First-principles data

Task: estimate the HSE06 result for Al2 Ca1 Se1 Te3 (P1, triclinic) (remark: doubtful: the cells may differ in a second way, such as a distortion that only some of them made, so their differences needn't come from the stated change).
Answer: calculated band gap 3.35 eV

Q: What does HISS+SOC give for Ga2 Li2 S1 Se3 (C2, monoclinic)?
A: The calculated band gap is 3.86 eV.

Q: What does HSE06 give for MgCdSe2 (Pmc21)?
A: The calculated band gap is 2.53 eV.

Q: What does rev-vdW-DF2 give for Sc2GaN3 (Immm) (+1.2% biaxial strain in the (001) plane)?
A: The calculated band gap is 0.86 eV.